[hybrid DFT (HSE06)] CaPtAl in Pbcm, (010) surface, 11.3 Å film (remark: doubtful): D(E) averaged from about 0.2 eV below to about 0.2 eV above EF = 0.334 states/eV per atom
[r2SCAN+rVV10] Hf2AgZn2(101) slab in #127, 10.2 Å thick layer: D(E) averaged from about 0.2 eV below to about 0.2 eV above EF = 0.726 states/eV per atom
[SOGGA] In6GaP3As4 in #160, tellurium substitutional on arsenic (TeAs) (site 4 of 4), substitution level 1/16 (remark: doubtful: it includes the strain energy of another functional's geometry): substitutional energy = 0.38 eV
[DFT (r2SCAN)] Cd2HgSe3 in #4, neutral mercury vacancy (VHg), 24-atom host supercell (remark: doubtful: the moment doesn't fit the electron count, so bands are partly filled on this k-mesh): M_tot per cell = 0.562 Bohr magnetons, largest single-site spin moment (m_max) = 0.108 Bohr magnetons
[DFT (PBEsol)] RbKSc2As2O(100) slab in #107, 8.7 Å thick layer: electron affinity = 1.95 eV
[hybrid DFT (HSE06)] CoPd2Al3 in P4/mmm, Au substituting for Co, 1 in 4 (remark: doubtful): M_tot per cell = 4.864 Bohr magnetons
[SevenNet-l3i5 (machine-learned potential)] Mg4GaSn(101) slab in #123, 7.6 Å thick layer: surface energy γ = 0.41 J m-2
[DFT (PBEsol)] Hf7C3 in #166: D(E) averaged from about 0.4 eV below to about 0.4 eV above EF = 0.588 states/eV per atom
[r2SCAN+D3(BJ)+SOC] BaCaAu10 in Pmmm, neutral Au vacancy (site 2 of 5), 24-atom cell, from the pure elements (remark: doubtful: it includes the strain energy of another functional's geometry): defect formation energy = 1.05 eV
[r2SCAN+D3(BJ)-ATM] MgZn5SSe5 in #8, neutral selenium vacancy (VSe) (site 5 of 5), vs. pure elements, 36 atoms/cell: defect formation energy = 4.04 eV
[DFT (PBEsol)] HgPo in P3121, (10-10) surface, 5.3 Å film: electron affinity = 4.02 eV
[hybrid DFT (HSE06)] Pd3Ni in #139: computed electronic band gap = 0.00 eV
[r2SCAN+D3(BJ)] Zr5TaN6 in #6: D(E) averaged from about 0.4 eV below to about 0.4 eV above EF = 0.305 states/eV per atom
[DFT (PBEsol)] RuCoNi2Si8 in #139, neutral nickel-on-silicon antisite defect (NiSi) (site 2 of 2), 24-atom host supercell (remark: doubtful: it relaxed to a cell whose proportions differ from the given one's by over 8%): D(E) averaged from about 0.4 eV below to about 0.4 eV above EF = 0.398 states/eV per atom
[DFT (PBEsol)] HfV2O6 in #12: ΔEf = -2.71 eV atom⁻¹
[r2SCAN+D3(BJ)-ATM] ZrPt4S5Se5 in #8, ultrathin sheet, 2L (remark: doubtful): electron affinity = 5.00 eV
[hybrid DFT (HSE06)] HfTi4C2N3(001) slab in #12, 4.8 Å thick layer: D(E) averaged from about 0.2 eV below to about 0.2 eV above EF = 0.230 states/eV per atom
[DFT (r2SCAN)] SnGeSe4, antimony substitutional on tin (SbSn) in a sheet, substitution level 1/4 (remark: doubtful): substitutional energy = 0.60 eV
[rVV10] Cu2InBi2Se2O4 in #139, tin substitutional on indium (SnIn), substitution level 1/4: lattice parameter a = 3.873 Å, unit-cell parameter c = 24.79 Å, relative change in mean atomic volume = -1.492 %
[DSH] SrCuSF in P4/nmm, P substituting for S, 1 in 8 (remark: doubtful): M_tot per cell = 1 Bohr magnetons
[DFT (PBEsol)] SiC in P3m1, Ru substituting for Si (site 5 of 5), 1 in 20: substitutional energy = 4.02 eV
[hybrid DFT (HSE06)] Na2Li2CaBi2(11-20) slab in #166, 4.9 Å thick layer: computed electronic band gap = 0.79 eV
[r2SCAN+SOC] VTa2NbC4 in R-3m, (11-20) surface, 7.7 Å film (remark: doubtful: it includes the strain energy of another functional's geometry): surface energy γ = 3.37 J m-2
[r2SCAN+SOC] Zr2TiNbN4 in #99: D(E) averaged from about 0.4 eV below to about 0.4 eV above EF = 0.369 states/eV per atom
[DFT (PBEsol)] AgHg2AlS4 in #121: conduction-band effective mass = 0.09 mₑ
[MACE-MPA-0 (machine-learned potential)] Ti2CoPd(110) slab in #123, 4.0 Å thick layer: surface energy γ = 1.71 J m-2
[r2SCAN+rVV10] ZnCdMnNbO6 in #1: computed electronic band gap = 0.79 eV
[GAM] RbMnVBr6 in #149: magnetic moment = 0.78 μB/atom
[DFT (r2SCAN)] Cu5Sn in #216, neutral copper vacancy (VCu) (6-fold site), 24-atom host supercell: D(E) averaged from about 0.4 eV below to about 0.4 eV above EF = 0.386 states/eV per atom
[r2SCAN+SOC] W3MoCrN5 in #156, zirconium substitutional on tungsten (ZrW) (site 2 of 3), substitution level 1/12: substitutional energy = -3.86 eV
[DFT (r2SCAN)] YSc2Pd4In in #166, neutral scandium-on-yttrium antisite defect (ScY), 32-atom host supercell: D(E) averaged from about 0.4 eV below to about 0.4 eV above EF = 0.566 states/eV per atom
[PBEsol+D3(BJ)] BaZnO2 in #63, neutral barium vacancy (VBa), vs. pure elements, 32 atoms/cell (remark: doubtful: it includes the strain energy of another functional's geometry): defect formation energy = 8.54 eV